Calculated properties

crystal; space group; case; method; remark; result
CuAu-ordered CuInS₂; P4̄m2, no. 115; Sb at the In position, 6.25% Sb-doped; r2SCAN; -; "lattice parameter along the a axis 3.942 Å; lattice parameter c 5.498 Å; mean distance between the dopant and its 4 nearest neighbours 2.649 Å; change in average atomic volume 0.676 %"
rhombohedral Ca₆CoNiMn₂O₁₂; R32, no. 155; -; mBEEF; not the ground state; net magnetization 0.50 μB per atom
rhombohedral RuPt; R3̄m, no. 166; (101̄1) surface, 9.3 Å slab; r2SCAN; -; work function Φ 5.27 eV
rhombohedral InGa₆P₃As₄; R3m, no. 160; neutral As antisite on the P site (site 2 of 3), 42-atom simulation cell, with respect to the elemental phases; PBEsol; doubtful: it relaxed to a cell whose proportions differ from the given one's by over 8%; defect formation enthalpy ΔHf 0.24 eV
tetragonal Fe₆Pt₂PdNi; P4mm, no. 99; Ru at the Fe position (site 1 of 6), 16.7% Ru-doped; r2SCAN; -; "electronic density of states near the Fermi level (within about 0.4 eV) 0.763 states/eV per atom; spin polarization around the Fermi energy -36.07 %; net spin magnetization integrated over the cell 17.21 μ_B; maximum site-projected spin moment 3.302 μ_B"
hexagonal MgLaZn; P6̄2m, no. 189; (101̄0) surface, 19.1 Å slab; HSE06; -; work function Φ 2.73 eV
monoclinic Nb₂W₂Mo₃; C2/m, no. 12; (100) surface, 9.9 Å slab; r2SCAN+SOC; -; electronic density of states near the Fermi level (within about 0.2 eV) 0.764 states/eV per atom
rhombohedral CsBiSTe; R3m, no. 160; (112̄0) surface, 10.9 Å slab; r2SCAN; -; E_vac − E_CBM 2.56 eV
WC-type HfS; -; (112̄0) surface, 8.4 Å slab; r2SCAN; -; "avg. NN distance rNN 2.557 Å; film thickness measured between the outermost atomic centers 7.068 Å; minimum interatomic distance 2.521 Å"
cubic HfAuCuZn; F4̄3m, no. 216; -; PET-OMat-S (machine-learned potential); -; bulk elastic modulus 132 GPa
tetragonal MgCu₂GeSe₄; I4̄2m, no. 121; -; r2SCAN; -; ΔEf -0.58 eV atom⁻¹
double perovskite MgLa₂ZrO₆; -; Ba at the La position, 1-in-8 replacement; HLE17; -; "net spin magnetization integrated over the cell 1 μ_B; maximum site-projected spin moment 0.310 μ_B"